DFT results

1. Ba16CuAl6NbSb8S40 (No. 8): HSEsol calculated band gap with spin-orbit coupling 1.50 eV, density 4.19 g/cm³, energy above competing phases 22 meV/atom
2. Ge2MoO6 (No. 14): r2SCAN+U bulk modulus 247 GPa
3. Na3Ca2TaO6(1 0 3) (No. 70): DFT (r2SCAN) ionization potential 4.43 eV
4. Y2Tc3Ga (No. 194): DFT (r2SCAN) volume 18.4 Å³ per atom
5. Co3Ir2Zn2Ga4 (No. 164): DFT (PBEsol) bulk modulus 181 GPa
6. YIn2SbO7 (No. 63): DD-r2SCANH with spin-orbit coupling excess of the least direct gap over the band gap by DD-r2SCANH 0.10 eV
7. Ta7B2C6 (No. 164): DFT (r2SCAN) formation energy -0.69 eV per atom
8. L21 ScCo2Ge: DFT (r2SCAN) volume 13.2 Å³ per atom
9. NaZr2N3 (P63/mmc), compare: structure: BEEF-vdW formation energy in BEEF-vdW -1.326 eV per atom, spread of the formation energy over BEEF-vdW's ensemble 0.224 eV per atom, spread of the energy above the lower structure in its try's report 2 meV per atom, share of the ensemble in which it lies below the lower structure in its try's report 0.00 %
10. K2Ta2MoTeO12 (C2), (110) surface: DFT (r2SCAN) surface energy 0.90 J/m²
11. Cs8Pb7SnO12 (No. 1): DD-RSH-CAM calculated band gap by DD-RSH-CAM 4.25 eV
12. TiNbAl2(2 1 3) (No. 139): DFT (PBEsol) work function 4.12 eV